formula  symmetry  system  functional  remark  result
the reaction SiH2Cl2* → SiHCl2* + H* on W(110)  -  -  rev-vdW-DF2  this method missed its lab check; it probably has a faster way to split  activation barrier from the adsorbed reactant 0.04 eV; energy of the transition state relative to the gas-phase reactant -2.70 eV
gas-phase dissociative ionization e⁻ + As(vinyl)2 → As(vinyl)⁺ + C2H3 + 2 e⁻  -  -  r2SCAN-D4//ωB97X-D3(BJ)  not checked against measurements  thermochemical threshold energy at 0 K 11.36 eV
F(ads) on Mo(110)  -  -  detailed balance with unit sticking on rev-vdW-DF2  this method missed its lab check on binding energies  log10 of the desorption rate constant in s⁻¹ (200 °C) -40.1; log10 of the desorption rate constant in s⁻¹ (300 °C) -30.6; log10 of the desorption rate constant in s⁻¹ (400 °C) -23.9
hexagonal lanthanum oxide  No. 164  Mn substituting for La, N↑ − N↓ equivalent to 2 μB at q = +2 and 3 μB at q = +1  HSE06 hybrid DFT  one charge is never the lowest (negative U)  mass-weighted displacement ΔQ between the charge states (+2/+1) 3.19 amu^½ Å; largest displacement of an atom between the charge states (+2/+1) 0.26 Å